Calculated properties

Crystal; Symmetry; Case; Functional; Remark; Result
C₃Se₂Cl₄; P2₁/m; neutral Cl vacancy (site 3 of 3), 36-atom simulation cell, with respect to the elemental phases; r2SCAN+D3(BJ); -; E_form 2.77 eV
Ca₄PrB₃O₁₀; Cm; -; r²SCAN; -; "calculated widest gap in the density of states around EF 2.175 eV; calculated energy gap between occupied and unoccupied states 1.054 eV"
Sr₂NbO₄; I4/mmm; -; PBEsol; without LO-TO splitting; highest-frequency Γ mode without LO–TO splitting 629 cm-1
Hf4S; P2/c; (001) surface, 11.4 Å film; rMS-RPBEl; -; near-Fermi-level density of states (DOS, window half-width ≈ 0.2 eV) 0.988 states/eV per atom
LaTe₂S; Cmcm; -; HSE06+D3(BJ); doubtful: it includes the strain energy of another functional's geometry; E_f -1.55 eV atom⁻¹
FePd₄Ni₇; P2/m; -; EAM (force field); -; atomic volume 12.5 Å^3/atom
SrZrGeO₅; C2/c; neutral Sr vacancy, supercell size: 32 atoms; r2SCAN+D3(BJ); -; "cell spin magnetic moment 2 Bohr magnetons; maximum spin magnetic moment on a single atom 0.539 Bohr magnetons"
Hf₄AlC₂Se; P6̄m2; -; PBEsol; -; bulk modulus B 155 GPa
WSTe; -; Nb-on-W substitution (6-fold site) in a sheet, 1-in-12 replacement; r²SCAN; doubtful; vacuum work function 5.14 eV
Cd3Zn3S2Se4; Pm; -; r²SCAN; -; E_f -0.80 eV atom⁻¹
VZn₂Ga; P4/mmm; neutral antisite Zn on the vanadium sublattice, supercell size: 32 atoms; r²SCAN; -; "avg. 1NN radial relaxation around the defect (+ outward, − inward) 0.020 Å; maximum change in position of a host atom 0.044 Å"
TaPt₂S₃Se₃; Cm; isolated sheet, 1L; rev-vdW-DF2; -; near-Fermi-level density of states (DOS, window half-width ≈ 0.2 eV) 0.465 states/eV per atom
FrNbF₆; R3̄; (112̄0) face, 12.2 Å slab; PBEsol; -; ionization potential (IP) 9.38 eV
Ti2Al; P63/mmc; (10-10) surface, 15.6 Å film; HSE06; -; vacuum work function 3.98 eV
Nb2Ti3C5; R-3m; neutral C vacancy (site 1 of 3), 40-atom cell; PBEsol; -; near-Fermi-level density of states (DOS, window half-width ≈ 0.4 eV) 0.301 states/eV per atom
Mg₂RhNiSb₂; Ibam; (010) face, 6.2 Å slab; PBEsol; -; vacuum work function 3.93 eV
NbMoS₂Se₂; P1̄; neutral Nb vacancy, supercell size: 24 atoms; r²SCAN; doubtful: the average over energy may be far from the value at the Fermi level itself, and can even change the other way; near-Fermi-level density of states (DOS, window half-width ≈ 0.4 eV) 0.400 states/eV per atom
Ti2PtNiSi2; R3m; Y substituting for Ti (10-fold site), 1 in 8; r²SCAN; -; ΔE_sub 0.90 eV
Cs₂OsCl₆; Fm3̄m; -; MACE-MPA-0 (machine-learned potential); -; "Voigt–Reuss–Hill shear modulus 4.15 GPa; Hill Young's modulus EH 10.55 GPa; elastic stiffness c11 13.46 GPa; elastic stiffness c12 4.76 GPa; elastic stiffness c44 4.03 GPa; Poisson's ratio (Voigt–Reuss–Hill average) 0.270"
ZrAuGa; -; film, in (112̄0) orientation,, thickness ≈ 9 Å, Ag substituted for the outermost Au; PBEsol; -; vacuum work function 4.45 eV
MgY₂Sc; P4/mmm; -; HSE06; -; near-Fermi-level density of states (DOS, window half-width ≈ 0.2 eV) 0.967 states/eV per atom
BaAuIn₂Ge; I4mm; (100) face, 4.7 Å slab; r²SCAN; -; surface energy per unit area 0.67 J/m2
In₆TeS₂Se₃; Cm; isolated sheet, 1L; r2SCAN+D3(BJ); -; energy of cleavage 0.25 J/m2
CaHfV₂O₈; I4̄m2; (100) face, 7.0 Å slab; PBEsol; -; surface energy per unit area 0.46 J/m2
LaZnSi; P6₃/mmc; -; r²SCAN; -; "a-axis length 4.201 Å; lattice parameter c 8.846 Å; mass density 5.707 g/cm^3; mean distance to the closest neighbouring atom 2.711 Å; separation of the closest pair of atoms 2.426 Å"
HfZr₂Zn₃; P4/mmm; (110) face, 7.0 Å slab; r²SCAN; -; "mean distance to the closest neighbouring atom 2.831 Å; film thickness (nucleus to nucleus) 4.799 Å; separation of the closest pair of atoms 2.791 Å"
TaWNi₁₂Ga₂; I4/mmm; -; PBEsol; -; atomic volume 11.3 Å^3/atom
WTi₃O₈; P2/m; -; r²SCAN; -; near-Fermi-level density of states (DOS, window half-width ≈ 0.4 eV) 0.454 states/eV per atom
vacancy-ordered double perovskite Cs₂HfBr₆; -; (111) face, 12.4 Å slab; HSE12s; -; ionization potential (IP) 7.19 eV
Ba₃ScFe₂O₉; P3̄m1; neutral antisite Sc on the Ba sublattice (site 2 of 2), supercell size: 30 atoms; PBEsol+DMFT; -; "largest long-lived d-shell local moment in the paramagnetic state 4.612 Bohr magnetons; maximum equal-time d-shell moment 4.651 Bohr magnetons"
YNi2In; P63/mmc; (10-10) surface, 11.3 Å film; HSE06; -; calculated band gap 0.00 eV
MnSbO₄; P2/c; -; PBEsol; -; mean separation ⟨d⟩ between manganese and its 6 closest neighbors 1.985 Å